Simulation summary

When a neutral Cu atom interacting with a neutral Br atom in vacuum (lowest electronic state found, relative to the separate atoms) is calculated with scalar-relativistic MP2 (remark: not checked against measurements), the interaction potential at an internuclear distance of 1.3 Å is 21.39 eV, the interaction potential at an internuclear distance of 1.4 Å is 11.79 eV, the interaction potential at an internuclear distance of 1.5 Å is 5.610 eV, the interaction potential at an internuclear distance of 1.6 Å is 1.673 eV, the interaction potential at an internuclear distance of 1.8 Å is -2.241 eV and the interaction potential at an internuclear distance of 2 Å is -3.462 eV.
When an isolated pair of neutral Pd and Re atoms (lowest electronic state found, relative to the separate atoms) is calculated with scalar-relativistic PBE0 (remark: not checked against measurements; lacks spin-orbit coupling, which matters here), the interaction potential at an internuclear distance of 1.8 Å is 3.570 eV, the interaction potential at an internuclear distance of 2 Å is -0.272 eV and the interaction potential at an internuclear distance of 2.2 Å is -1.654 eV.
We ran scalar-relativistic LDA on an isolated pair of neutral Nb and Xe atoms (lowest electronic state found, relative to the separate atoms) (remark: not checked against measurements) and found that its interaction potential at an internuclear distance of 1.4 Å is 59.23 eV, its interaction potential at an internuclear distance of 1.5 Å is 40.25 eV, its interaction potential at an internuclear distance of 1.6 Å is 27.28 eV, its interaction potential at an internuclear distance of 1.8 Å is 12.36 eV, its interaction potential at an internuclear distance of 2 Å is 5.076 eV and its interaction potential at an internuclear distance of 2.2 Å is 1.690 eV.
When a neutral N atom interacting with a neutral Sc atom in vacuum (lowest electronic state found, relative to the separate atoms) is calculated with scalar-relativistic MP2 (remark: not checked against measurements), the interaction potential at an internuclear distance of 0.1 Å is 10773.8 eV, the interaction potential at an internuclear distance of 0.125 Å is 7560.7 eV, the interaction potential at an internuclear distance of 0.15 Å is 5571.3 eV, the interaction potential at an internuclear distance of 0.2 Å is 3275.7 eV, the interaction potential at an internuclear distance of 0.25 Å is 2053.0 eV and the interaction potential at an internuclear distance of 0.3 Å is 1357.3 eV.
When a neutral Ru atom interacting with a neutral Ir atom in vacuum (lowest electronic state found, relative to the separate atoms) is calculated with scalar-relativistic r2SCAN (remark: not checked against measurements; lacks spin-orbit coupling, which matters here), the interaction potential at an internuclear distance of 1.8 Å is -0.484 eV and the interaction potential at an internuclear distance of 2 Å is -3.341 eV.
We ran scalar-relativistic Hartree-Fock on a neutral Ir atom interacting with a neutral Tl atom in vacuum (lowest electronic state found, relative to the separate atoms) (remark: not checked against measurements) and found that its interaction potential at an internuclear distance of 1 Å is 365.3 eV and its interaction potential at an internuclear distance of 1.1 Å is 235.5 eV.
When an isolated pair of neutral O and Ba atoms (lowest electronic state found, relative to the separate atoms) is calculated with scalar-relativistic ωB97M-V (remark: not checked against measurements), the interaction potential at an internuclear distance of 0.2 Å is 8064.3 eV, the interaction potential at an internuclear distance of 0.25 Å is 4962.6 eV, the interaction potential at an internuclear distance of 0.3 Å is 3279.2 eV, the interaction potential at an internuclear distance of 0.35 Å is 2285.7 eV, the interaction potential at an internuclear distance of 0.4 Å is 1634.8 eV and the interaction potential at an internuclear distance of 0.45 Å is 1183.2 eV.
When a neutral V atom interacting with a neutral Sr atom in vacuum (lowest electronic state found, relative to the separate atoms) is calculated with scalar-relativistic PBE0 (remark: not checked against measurements), the interaction potential at an internuclear distance of 0.6 Å is 854.6 eV, the interaction potential at an internuclear distance of 0.7 Å is 515.0 eV, the interaction potential at an internuclear distance of 0.8 Å is 314.6 eV, the interaction potential at an internuclear distance of 0.9 Å is 194.0 eV, the interaction potential at an internuclear distance of 1 Å is 124.2 eV and the interaction potential at an internuclear distance of 1.1 Å is 79.97 eV.
When a neutral F atom interacting with a neutral Ir atom in vacuum (lowest electronic state found, relative to the separate atoms) is calculated with scalar-relativistic MP2 (remark: not checked against measurements), the interaction potential at an internuclear distance of 0.2 Å is 10766.0 eV, the interaction potential at an internuclear distance of 0.3 Å is 4271.2 eV, the interaction potential at an internuclear distance of 0.35 Å is 2842.4 eV, the interaction potential at an internuclear distance of 0.4 Å is 1967.3 eV, the interaction potential at an internuclear distance of 0.45 Å is 1403.8 eV and the interaction potential at an internuclear distance of 0.5 Å is 1019.4 eV.
We ran scalar-relativistic LDA on a neutral H atom interacting with a neutral K atom in vacuum (lowest electronic state found, relative to the separate atoms) (remark: not checked against measurements) and found that its interaction potential at an internuclear distance of 1.2 Å is 3.162 eV, its interaction potential at an internuclear distance of 1.3 Å is 1.707 eV, its interaction potential at an internuclear distance of 1.4 Å is 0.602 eV, its interaction potential at an internuclear distance of 1.5 Å is -0.232 eV, its interaction potential at an internuclear distance of 1.6 Å is -0.852 eV and its interaction potential at an internuclear distance of 1.8 Å is -1.618 eV.
We ran scalar-relativistic LDA on a neutral P atom interacting with a neutral Os atom in vacuum (lowest electronic state found, relative to the separate atoms) (remark: not checked against measurements; lacks spin-orbit coupling, which matters here) and found that its interaction potential at an internuclear distance of 1.5 Å is 4.481 eV, its interaction potential at an internuclear distance of 1.6 Å is -0.467 eV, its interaction potential at an internuclear distance of 1.8 Å is -5.093 eV and its interaction potential at an internuclear distance of 2 Å is -6.013 eV.
We ran scalar-relativistic ωB97M-V on a neutral Te atom interacting with a neutral Hg atom in vacuum (lowest electronic state found, relative to the separate atoms) (remark: not checked against measurements) and found that its interaction potential at an internuclear distance of 1.5 Å is 39.50 eV, its interaction potential at an internuclear distance of 1.6 Å is 25.59 eV, its interaction potential at an internuclear distance of 1.8 Å is 10.36 eV, its interaction potential at an internuclear distance of 2 Å is 3.731 eV, its interaction potential at an internuclear distance of 2.2 Å is 1.000 eV and its interaction potential at an internuclear distance of 2.4 Å is 0.049 eV.
When a neutral Te atom interacting with a neutral Tl atom in vacuum (lowest electronic state found, relative to the separate atoms) is calculated with scalar-relativistic PBE0 (remark: not checked against measurements), the interaction potential at an internuclear distance of 0.4 Å is 9001.5 eV, the interaction potential at an internuclear distance of 0.45 Å is 6316.4 eV, the interaction potential at an internuclear distance of 0.5 Å is 4591.4 eV, the interaction potential at an internuclear distance of 0.6 Å is 2587.7 eV, the interaction potential at an internuclear distance of 0.7 Å is 1505.5 eV and the interaction potential at an internuclear distance of 0.8 Å is 911.8 eV.
We ran scalar-relativistic Hartree-Fock on a neutral P atom interacting with a neutral In atom in vacuum (lowest electronic state found, relative to the separate atoms) (remark: not checked against measurements) and found that its interaction potential at an internuclear distance of 0.25 Å is 7891.2 eV, its interaction potential at an internuclear distance of 0.3 Å is 5261.0 eV, its interaction potential at an internuclear distance of 0.35 Å is 3652.8 eV, its interaction potential at an internuclear distance of 0.4 Å is 2565.8 eV, its interaction potential at an internuclear distance of 0.45 Å is 1848.3 eV and its interaction potential at an internuclear distance of 0.5 Å is 1367.7 eV.
We ran scalar-relativistic LDA on a neutral Mg atom interacting with a neutral La atom in vacuum (lowest electronic state found, relative to the separate atoms) (remark: not checked against measurements) and found that its interaction potential at an internuclear distance of 1.2 Å is 60.81 eV, its interaction potential at an internuclear distance of 1.3 Å is 43.95 eV, its interaction potential at an internuclear distance of 1.4 Å is 31.12 eV, its interaction potential at an internuclear distance of 1.5 Å is 21.93 eV, its interaction potential at an internuclear distance of 1.6 Å is 15.28 eV and its interaction potential at an internuclear distance of 1.8 Å is 7.507 eV.
When an isolated pair of neutral Be and Rb atoms (lowest electronic state found, relative to the separate atoms) is calculated with scalar-relativistic MP2 (remark: not checked against measurements), the interaction potential at an internuclear distance of 2.4 Å is 1.216 eV, the interaction potential at an internuclear distance of 2.6 Å is 0.822 eV, the interaction potential at an internuclear distance of 2.8 Å is 0.465 eV and the interaction potential at an internuclear distance of 3 Å is 0.237 eV.